Calculated properties

Hf2ZrTi3N6 (C2/m), +1.6% uniaxial strain along [100], other dimensions held | rev-vdW-DF2 | density of states within about 0.4 eV of the Fermi level: 0.407 states/eV per atom
CdMg2O4Zn (R-3m), P = 10 GPa | GGA-PBEsol | lowest optical phonon at the zone centre (negative if imaginary): 100.4 cm⁻¹ | mean lattice thermal conductivity at 300 K: 11.02 W/(m K) | lattice thermal conductivity across the c axis at 300 K: 12.67 W/(m K) | lattice thermal conductivity along the c axis at 300 K: 7.735 W/(m K) | mean lattice thermal conductivity at 300 K with a single isotope of each element: 11.42 W/(m K)
Ba6HfO8 (Fm-3m), P = 4 GPa | GGA-PBEsol | lowest optical phonon at the zone centre (negative if imaginary): 22.27 cm⁻¹ | mean electronic relative permittivity: 4.025 | long-wavelength refractive index (mean over directions): 2.006 | birefringence (extraordinary less ordinary index): 0.000
Na5H4Cl (Immm) | GGA-PBEsol | mean electronic relative permittivity: 3.065 | long-wavelength refractive index (mean over directions): 1.751 | lowest optical phonon at the zone centre (negative if imaginary): 32.89 cm⁻¹
delafossite copper aluminum dioxide (R-3m), +0.8% [11-20] uniaxial strain | HSE06+BSE (remark: doubtful: the reference from which the result counts may be unsound) | binding energy of the lowest direct exciton: 0.585 eV
Nb2GaC (R3m) | GGA-PBEsol | formation energy: -0.61 eV per atom
Bi4PdRh (P2/m) | WC | density of states within about 0.4 eV of the Fermi level: 0.325 states/eV per atom
In3Ga3Sb2As3P (Cm) | r²SCAN | density: 5.396 g/cm³ | mean distance to the nearest neighbour: 2.525 Å | lattice constant a: 15.86 Å | lattice constant b: 4.228 Å | lattice constant c: 10.05 Å | β of the conventional cell: 105.8 °
lime (CaO), +1.6% (111) biaxial strain | r²SCAN | energy relative to the unstrained cell: 5.317 meV/atom | mean in-plane stress, positive in tension: 3.786 GPa
SSeZn2 (P3m1), +0.5% (0001) biaxial strain | r²SCAN | mean lattice thermal conductivity at 300 K: 16.00 W/(m K) | lattice thermal conductivity across the c axis at 300 K: 16.14 W/(m K) | lattice thermal conductivity along the c axis at 300 K: 15.73 W/(m K) | mean lattice thermal conductivity at 300 K with a single isotope of each element: 16.86 W/(m K)
As2Ca2Sr (P-3m1), -2.4% (0001) biaxial strain | HSE06 | calculated smallest direct gap: 2.562 eV
Cd2SnTe3 (Pmn2_1) | r²SCAN | mean electron effective mass: 0.47 electron masses
CaMnSn (P4/nmm), on the lattice of CaRhSn | LDA | net magnetic moment: 1.21 μB per atom
SbScTe (P4/nmm), at the lattice parameters of ScSbSe | r²SCAN | mean distance to the nearest neighbour: 2.840 Å | mean distance from the Te site to its 5 nearest neighbours: 2.804 Å
HfNbZn2 (Fm-3m) | HSE06 | formation energy: -0.01 eV per atom
CdHg2Te5Zn2 (I-4m2) | r²SCAN (remark: without LO-TO splitting) | highest zone-center phonon frequency: 178 cm⁻¹
elemental potassium (K) (Im-3m), (001)-plane biaxial strain: +2%, cell clamped out of plane | LDA | density of states within about 0.2 eV of the Fermi level: 0.666 states/eV per atom | mean Fermi velocity: 8.733 10⁵ m/s | Drude plasma energy (mean over directions): 4.662 eV | Drude plasma energy (in the basal plane): 4.661 eV | Drude plasma energy (along c): 4.665 eV | resistivity times mean free path, ρλ (mean over directions): 19.62 10⁻¹⁶ Ω m² [experiment: unstrained K (Im-3m): plasma energy 3.84 eV (300 K, extrapolated from infrared, Drude fit from infrared), plasma energy 3.94 eV (from optical plasma edge, core polarisation neglected), plasma energy 3.9 eV]
NiWF6 (R-3) | r²SCAN | lowest optical phonon at the zone centre (negative if imaginary): 125.7 cm⁻¹
GeMoSiTi (Pmm2) | GGA-PBEsol | volume: 15.1 Å³ per atom
Zr4N3O (Cmmm) | MACE-MPA-0 (machine-learned potential) | lowest optical phonon at the zone centre (negative if imaginary): 84.50 cm⁻¹
AlNiPdZr (F-43m) | mBEEF | formation energy: -0.78 eV per atom
S2SeTeZn4 (I-42m) | LDA | volume: 21.1 Å³ per atom
B19 IrW (Pmma), -0.75% (010) biaxial strain | r²SCAN | lowest optical phonon at the zone centre (negative if imaginary): 94.09 cm⁻¹
Al2CaNi2Pt (Cmmm) | GAM | density of states within about 0.4 eV of the Fermi level: 0.434 states/eV per atom | shear modulus (Hill average): 71.53 GPa | Young's modulus (Hill average): 176.7 GPa | highest zone-centre vibration of the computed cell: 388.9 cm⁻¹ | energy of mixing from CaNi3Al2 and CaPt3Al2 in the P6/mmm structure: -35.56 meV/atom | Poisson's ratio (Hill average): 0.235